Compound, Space group, Case, Method, Remark, Result
GaZn₂La₃(100) surface, "Cmmm, orthorhombic", 10.5 Å thin film, GGA-PBEsol, -, work function Φ 2.9 eV
Ba2Zn2SeS3, Pm, -, HSE, -, E_f -1.5 eV atom⁻¹
CrSb₃S₈, "R-3m, rhombohedral", "two-dimensional crystal, 1-layer", HSE03, -, calculated electronic band gap 0.0 eV
Sc₂TeS, "P6₃/mmc, hexagonal", "neutral scandium-site vacancy, simulation box of 32 atoms", HSE, -, D(E) averaged from about 0.4 eV below to about 0.4 eV above EF 0.315 states/eV per atom
PdNb₂, "Fmmm, orthorhombic", "molybdenum atom occupying a niobium lattice site, 1/18 substitution", r²SCAN, -, a-axis lattice constant 3.595 Å; b 4.266 Å; cell length c 13.06 Å; ⟨d⟩ from the doped site to its 12 NNs 2.880 Å; volumetric strain based on volume per atom -0.536 %
Ba₆NO₃F₂, "C2/m, monoclinic", "cesium atom occupying a barium lattice site (site 2 of 2), 1/18 substitution", HSE, -, D(E) averaged from about 0.4 eV below to about 0.4 eV above EF 0.153 states/eV per atom
Nb₄Se₇S, "P3m1, trigonal", -, r²SCAN-L, doubtful: it includes the strain energy of another functional's geometry, excess enthalpy over a mechanical mixture of P-3m1 NbSe₂ and P-3m1 NbS₂ 0.106 meV atom⁻¹
Mg₂GeO₄, "I4₁/amd, tetragonal", "molybdenum atom occupying a germanium lattice site, 1/4 substitution", PBEsol+SOC, -, total spin moment ms of the cell 1.964 μ_B; largest single-site spin moment (m_max) 1.513 μ_B; largest absolute orbital contribution to an atom's magnetic moment 0.110 μ_B
Sn₂AuRh(11-20) surface, "P-3m1, trigonal", 10.4 Å thin film, r²SCAN+rVV10, -, calculated electronic band gap 0.0 eV
CdAg₂SiS₄(100) surface, "I-42m, tetragonal", 13.8 Å thin film, DFT-LDA, -, IP 6.1 eV
AgPdPt₂Sc₄, "R-3m, rhombohedral", "neutral platinum-on-scandium antisite (14-fold site), simulation box of 32 atoms", HSE, -, D(E) averaged from about 0.4 eV below to about 0.4 eV above EF 0.496 states/eV per atom
Si₃CO₈, "C2, monoclinic", -, SevenNet-0 (machine-learned potential), -, shear modulus (VRH average) 24.39 GPa; Young's modulus (Voigt–Reuss–Hill average) 64.02 GPa; Γ-point frequency of the computational cell's topmost phonon branch 1171 cm⁻¹; excess enthalpy over a mechanical mixture of P1 SiO₂ and P1 CO₂ 32.29 meV atom⁻¹; Poisson's ratio (Hill) 0.312; longitudinal acoustic velocity (polycrystalline average) 6.474 km/s
GeP, -, "silicon atom occupying a phosphorus lattice site in a sheet, 1/18 substitution", HSE, -, calculated largest energy gap near the Fermi level 0.972 eV; calculated occupied-unoccupied gap 0.972 eV; total spin moment ms of the cell 1 μ_B; largest single-site spin moment (m_max) 0.225 μ_B
NiTi₂B₂, "P4/mbm, tetragonal", "palladium atom occupying a nickel lattice site, 1/8 substitution", r²SCAN, -, energy of substitution 0.2 eV
Al5Si, P31m, "Sb substituting for Si, 1 in 12", r²SCAN, "doubtful: the k-mesh, or the interpolation on it, may be too coarse", a-axis lattice constant 4.895 Å; cell length c 4.567 Å
alpha-PbCl2-type MnF₂(001) surface, -, 10.3 Å thin film, HSE, not the ground state, net magnetization 1.7 μ_B/atom
InZn₂AgSc₄, "R-3m, rhombohedral", "tin atom occupying a zinc lattice site, 1/8 substitution", r²SCAN+SOC, -, D(E) averaged from about 0.4 eV below to about 0.4 eV above EF 0.735 states/eV per atom
GaFeV₂, "Ama2, orthorhombic", "neutral vanadium-on-iron antisite, 32-atom supercell, elemental reference states", r²SCAN, -, energy of formation -0.4 eV
La2Ni3CuAs4, P-4m2, "Pt substituting for Cu, 1 in 4", GGA-PBEsol, -, D(E) averaged from about 0.4 eV below to about 0.4 eV above EF 0.401 states/eV per atom
Zn₆CuRuCa₂, "C2/m, monoclinic", -, r²SCAN, -, calculated electronic band gap 0.0 eV
SnCu₂Br₆, -, "neutral tin-on-copper antisite in a sheet, 36-atom supercell, elemental reference states", DFT-LDA, doubtful: it includes the strain energy of another functional's geometry, energy of formation -0.8 eV
PtFr₂H₂(100) surface, "I4/mmm, tetragonal", 4.4 Å thin film, HISS, -, IP 2.9 eV
GaAgSr₂(110) surface, "P4/mmm, tetragonal", 5.4 Å thin film, v2-sregTM, -, work function Φ 2.6 eV
CsUAuSe3, Cmcm, -, GGA-PBEsol, -, net magnetization 0.3 μ_B/atom
TiBa₂Se₄(100) surface, "I4/mmm, tetragonal", 7.4 Å thin film, r²SCAN, -, mean nearest-neighbour (NN) spacing 2.742 Å; film thickness t from the outermost nuclear positions 5.583 Å; shortest interatomic distance d_min 2.366 Å
Ni₇As₂Te(100) surface, "I4/mmm, tetragonal", 5.7 Å thin film, HSE, -, work function Φ 4.7 eV
NiPtW₆, "P4/mmm, tetragonal", -, r²SCAN, -, D(E) averaged from about 0.4 eV below to about 0.4 eV above EF 0.765 states/eV per atom
Ba2CoSi2O7, C2/c, "N substituting for O (site 2 of 4), 1 in 28", HSE, -, a-axis lattice constant 8.437 Å; b 10.77 Å; cell length c 8.493 Å; ⟨dNN⟩ at the dopant site 1.707 Å; volumetric strain based on volume per atom -0.059 %
Rh₃La₂Ge, "P6₃/mmc, hexagonal", "aluminum atom occupying a germanium lattice site, 1/6 substitution", r²SCAN, -, D(E) averaged from about 0.4 eV below to about 0.4 eV above EF 0.615 states/eV per atom
AgAu₄Ba₂Si₃, "C222, orthorhombic", "germanium atom occupying a silicon lattice site (5-fold site), 1/9 substitution", GGA-PBEsol, -, energy of substitution -0.1 eV
SiSSe, "P2₁/c, monoclinic", "two-dimensional crystal, 3 layers thick", HSE06+D3, doubtful: the cell may not be fully relaxed, distance between the outermost atomic planes 16.26 Å; average spacing between adjacent layers 6.427 Å
BiK₂Rb, "Fm-3m, cubic", "barium atom occupying a rubidium lattice site, 1/8 substitution", DFT-LDA, -, calculated occupied-unoccupied gap 0.000 eV